DFT results

According to LAK on r²SCAN geometries, a Ga atom (bonded to 4 O at 1.84 to 1.87 Å) in low-density a-InGaZnO₄ (ρ = 5.53 g/cm³) (defect-free, quenched sample 8) (remark: such values missed their lab check; a learned potential made the glass) has a ⁷¹Ga quadrupole coupling C_Q (eQV_zz/h) of 11.3 MHz.